Computed values

According to MACE-MPA-0 (machine-learned potential), NbAg4 (space group I4/m) has a B_0 of 106 GPa.
At the SevenNet-l3i5 (machine-learned potential) level, ScErO2 (space group R-3m) shows a B_0 of 91 GPa.
At the EAM (force field) level, Mo2Ni (space group I4/mcm) shows a B_0 of 248 GPa.
According to rev-vdW-DF2, Ga2Mg2S3Te2 (space group P-3m1) has a B_0 of 36 GPa.
At the MACE-MPA-0 (machine-learned potential) level, Co2LuGdSi2 (space group Imma) shows a B_0 of 109 GPa.
At the PET-OMAD-S (machine-learned potential) level, SnPd3Mg2 (space group P-3m1) shows a B_0 of 111 GPa.
According to DFT (PBEsol), WAlO4 (space group C2/m) has a B_0 of 256 GPa.
At the DFT (PBEsol) level, CuPd2Y3 (space group P4/mmm) shows a B_0 of 92 GPa.
At the MACE-MPA-0 (machine-learned potential) level, ordered Sr0.2Ca0.8O (space group C2/m) shows a B_0 of 103 GPa.
At the MACE-MPA-0 (machine-learned potential) level, SnCo3Ge2 (space group P6/mmm) shows a B_0 of 167 GPa.
At the SevenNet-0 (machine-learned potential) level, Zr3Nb3Ir2 (space group Pmm2) shows a B_0 of 180 GPa.
At the PET-OMat-S (machine-learned potential) level, CaSnSe2 (space group R-3m) shows a B_0 of 47 GPa.
According to DFT (PBEsol), Mg2CoZn2Cu (space group C2/m) has a B_0 of 103 GPa.
At the DFT (PBEsol) level, GaAuNi2 (space group Cmmm) shows a B_0 of 187 GPa.
At the DFT (PBEsol) level, Zn3Zr (space group Pm-3m) shows a B_0 of 109 GPa.
According to HSE06 hybrid DFT, InAlCdO4 (space group Imma) has a B_0 of 164 GPa.
According to DFT (PBEsol), Au3K2RbCs3Cl3 (space group Cm) has a B_0 of 13 GPa.
At the DFT (PBEsol) level, Cu2RbCs3P2 (space group Pm) shows a B_0 of 20 GPa.
According to DFT (PBEsol), BiZn3Sr3Na3As2 (space group Imm2) has a B_0 of 33 GPa.
At the MACE-MPA-0 (machine-learned potential) level, CuCaPN (space group P4/nmm) shows a B_0 of 97 GPa.
At the DFT (PBEsol) level, MoIrGe (space group F-43m) shows a B_0 of 221 GPa.
At the DFT (PBEsol) level, Al4Cu2Rh (space group R-3m) shows a B_0 of 129 GPa.
At the r2SCAN meta-GGA level, CdZn2Ir3Sr6 (space group Cm) shows a B_0 of 26 GPa.
At the DFT (PBEsol) level, PbNi5 (space group Cmmm) shows a B_0 of 183 GPa.